Crystal	Case	Method	Remark	Average chain tilt angle with respect to the surface normal [deg]
adsorbate-free Co(0001) surface	ordered monolayer of the thiol C6H5F9S (R-SH → RS* + ½ H2, R = 1H,1H,2H,2H-perfluorohexyl), packing density 3.81 molecules/nm², 2 per supercell	rev-vdW-DF2	this kind of calculation missed its lab check; such tilts were far too large	21.5
adsorbate-free NiAl(110)	ordered monolayer of the alkyne C10H18 (R-C≡CH → RCC* + ½ H2, R = octyl), packing density 3.46 molecules/nm², 2 per supercell	rev-vdW-DF2	this kind of calculation missed its lab check; such tilts were far too large	54
adsorbate-free Pt(111) surface	ordered monolayer of the phosphonic acid C4H11O3P (R-PO(OH)2 → RPO3* + H2, R = butyl), packing density 4.28 molecules/nm², 2 per supercell	rev-vdW-DF2	this kind of calculation missed its lab check; such tilts were far too large	42.5